crystal, symmetry, case, functional, remark, result
amorphous Al₂O₃ film surface with an areal OH density of 7.2/nm², -, "reaction [C5H7O2]* + Ru(tmm)(CO)3 → [C5H7O2]Ru(tmm)(CO)2* + CO (Ru(tmm)(CO)3 = tricarbonyl(trimethylenemethane)ruthenium) at a full inhibitor layer of acetylacetone (enol) (bound by Hacac + OH* → C5H7O2* + H2O; 3.6 per nm²), 1.11 nm² cell, gas at 10 Pa", transition-state theory on rev-vdW-DF2//r²SCAN+rVV10, not checked against measurements; an unconfirmed saddle; one patch of a glass that a learned potential made; the slab has a lower form; with estimated vibrations, "Ea(from adsorbed state, 250 °C) in the Arrhenius rate law 1.74 eV; log10 of the surface reaction rate constant relative to the adsorbed state, k in s⁻¹, T = 250 °C -4.8; log10 kr (reverse reaction, kr in s⁻¹) at 250 °C 9.7; log10 of the fraction of impinging molecules that react at 250 °C -18.6"
wurtzite ZnO, P63mc, "Sn on Zn's site next to interstitial H, charge +1, Cs symmetry, local vibrational mode: the 3rd highest of 4, a bend or wag of H across its bond to O", PBEsol at r²SCAN's lattice, -, harmonic frequency ω 795 cm^-1